Simulation summary

When lanthanum substituting for silicon (LaSi) in 4H-silicon carbide (4H polytype, quasicubic silicon site, -1 charge state) is calculated with r²SCAN, the lanthanum–carbon distance for the 3 closest carbon neighbors is 2.31 Å, the La–C bond-stretching force constant (3 nearest C neighbours) is 10.2 eV/Å², the separation between lanthanum and its 4th closest neighboring carbon atom is 2.33 Å and the spring constant along the line from lanthanum to the 4th closest carbon atom is 9.3 eV/Å².